{"compound": "C3TaTi2", "space_group": "P-3m1", "method": "SevenNet-0 (machine-learned potential)", "formation enthalpy [eV/atom]": -0.87}